An ultrathin sheet of HfTaNb₂S₈ [C2/m, #12] (1 layer) was studied in r2SCAN, where its workfunction equals 5.58 eV. Within r2SCAN+rVV10, the (110) surface of Sc5CoAg4 [P4/mmm] (4.6 Å film) is found to have a workfunction of 3.57 eV. The (112̄0) facet of Ag₆Cu [R3̄m, #166] (7.1 Å film) was studied in WC, where its workfunction equals 4.09 eV. The (112̄0) facet of TaMo₂CN₂ [P6̄m2, #187] (5.8 Å film) was studied in HISS, where its workfunction equals 4.49 eV. The (110) facet of TaMo [I4/mmm, #139] (8.0 Å film) was studied in HSE06, where its workfunction equals 3.90 eV. A slab cut parallel to the (110) plane of SrCaAuAg (about 8 Å thick) was studied in MS-PBEl, where its workfunction equals 2.55 eV. Within HSE06, the (100) facet of Ni₂InSn₂ [Pmmn, #59] (4.4 Å film) is found to have a workfunction of 4.35 eV. Within PBEsol, the (100) facet of Ta₅Ru [C2/m, #12] (9.7 Å film) is found to have a workfunction of 4.13 eV.